Computed values

At the rev-vdW-DF2 level, Ni(iPr-dad)2 adsorbed on Ni/Si-terminated NiSi(111) (iPr-dad: 1,4-diisopropyl-1,4-diazabutadiene) shows a shortest bond from adsorbate C to surface Si of 2.04 Å, a shortest bond from adsorbate N to surface Si of 1.86 Å, a longest C-C bond length within the adsorbate of 1.54 Å, a longest Ni-N bond length within the adsorbate of 2.12 Å and a longest C-N bond length within the adsorbate of 1.52 Å.

According to rev-vdW-DF2, CH3CCH3 adsorbed on Si-terminated C49-TiSi2(021) (axes a < c < b) has a shortest bond from adsorbate C to surface Si of 1.88 Å, a shortest bond from adsorbate C to surface Ti of 2.31 Å, a longest C-H bond length within the adsorbate of 1.11 Å and a C-C bond length within the adsorbate of 1.53 Å.

At the rev-vdW-DF2 level, CH3 adsorbed on Si-terminated IrSi(011) (axes b < a < c) precovered with 3.2 (Cp) per nm² (simulation cell of 1.57 nm² in the surface plane) shows a shortest bond from adsorbate C to surface Si of 1.90 Å and a C-H bond length within the adsorbate of 1.10 Å.

At the rev-vdW-DF2 level, CH₂OH/MoSi₂(10-11) (hexagonal phase, Si termination) (remark: the surface itself rearranges) shows a shortest bond from adsorbate C to surface Si of 1.93 Å, a shortest bond from adsorbate O to surface Mo of 2.32 Å, a C-H bond length within the adsorbate of 1.10 Å, a C-O bond length within the adsorbate of 1.45 Å and a O-H bond length within the adsorbate of 0.99 Å.

According to rev-vdW-DF2, CH₃N(CH₃)CH₂CHN(CH₂)CH₂/NiSi₂(111) (Si-terminated) has a shortest bond from adsorbate C to surface Si of 2.01 Å, a longest C-N bond length within the adsorbate of 1.46 Å and a C-C bond length within the adsorbate of 1.53 Å.

According to rev-vdW-DF2, CH₂/CoSi₂(111) (Si-terminated) has a shortest bond from adsorbate C to surface Si of 1.83 Å, a shortest bond from adsorbate C to surface Co of 2.09 Å and a C-H bond length within the adsorbate of 1.10 Å.

According to rev-vdW-DF2, CHCHCCCH on Co/Si-terminated CoSi(100) in the presence of preadsorbed silicon (16.2 × 10¹⁴ atoms/cm²) (simulation cell of 1.17 nm² in the surface plane) (remark: the surface itself rearranges; the layer rearranges into a lower form than its reference; an adsorbed state may be short-lived; the layer is metastable) has a shortest bond from adsorbate C to surface Si of 1.86 Å, a longest C-H bond length within the adsorbate of 1.10 Å and a longest C-C bond length within the adsorbate of 1.46 Å.

At the rev-vdW-DF2 level, CCHCHCHCHC adsorbed on Si-terminated Mo3Si(110) shows a shortest bond from adsorbate C to surface Si of 1.87 Å, a shortest bond from adsorbate C to surface Mo of 2.14 Å and a longest C-C bond length within the adsorbate of 1.53 Å.

According to rev-vdW-DF2, CHNH adspecies on the Si-terminated (011) surface of PtSi (cell axes b < a < c) has a shortest bond from adsorbate C to surface Si of 1.93 Å, a shortest bond from adsorbate C to surface Pt of 2.31 Å, a shortest bond from adsorbate N to surface Si of 1.76 Å, a C-H bond length within the adsorbate of 1.10 Å, a C-N bond length within the adsorbate of 1.41 Å and a N-H bond length within the adsorbate of 1.02 Å.

At the rev-vdW-DF2 level, CH3CHC adsorbed on Si-terminated TaSi2(10-12) shows a shortest bond from adsorbate C to surface Si of 1.82 Å, a shortest bond from adsorbate C to surface Ta of 2.21 Å, a longest C-C bond length within the adsorbate of 1.51 Å and a C-H bond length within the adsorbate of 1.10 Å.

At the rev-vdW-DF2 level, cyclo[CCHCHCHCH] adsorbed on Si-terminated HfSi(210) (axes b < c < a) shows a shortest bond from adsorbate C to surface Si of 1.88 Å, a shortest bond from adsorbate C to surface Hf of 2.38 Å, a longest C-C bond length within the adsorbate of 1.44 Å and a longest C-H bond length within the adsorbate of 1.10 Å.

According to rev-vdW-DF2, C2 adsorbed on Ru/Si-terminated CsCl-type RuSi(110) has a shortest bond from adsorbate C to surface Si of 1.84 Å, a shortest bond from adsorbate C to surface Ru of 2.22 Å and a C-C bond length within the adsorbate of 1.34 Å.

At the r2SCAN+rVV10 level, AlMe3 adsorbed on bare β-Si3N4(0001) (undissociated, 0.67 molecules/nm²) (remark: the surface is metastable, as it has a lower form; at best metastable, as a reacted form is lower in r2SCAN+rVV10) shows a shortest bond from adsorbate C to surface Si of 1.93 Å, a shortest bond from adsorbate Al to surface N of 1.87 Å, a largest change in Al-C bond length on adsorption of 0.237 Å and a largest change in C-H bond length on adsorption of 0.031 Å.